Q: What does PBE+D3(BJ) give for monoclinic zirconium platinum sulfide ZrPtS₄ in P2/m, #10 (under uniaxial strain of +3% in the [001] direction)?
A: The mean atomic volume is 20.0 Å³ per atom.

Task: estimate the PET-OMat-S (machine-learned potential) result for YFeS3 in Pm-3m.
Answer: mean atomic volume 18.4 Å³ per atom

Task: estimate the SevenNet-l3i5 (machine-learned potential) result for orthorhombic zirconium tantalum niobium nitride ZrTaNb₂N₄ in Pmm2, #25 (under biaxial strain of +1.2% in the (001) plane).
Answer: mean atomic volume 11.3 Å³ per atom

Task: estimate the DFT-PBEsol result for orthorhombic ordered SnS₀.₄Se₀.₄Te₀.₂ in Imm2, #44 (under biaxial strain of +1.5% in the (010) plane).
Answer: strain energy 4.175 meV atom⁻¹ and mean in-plane normal stress in the tension-positive convention 1.632 GPa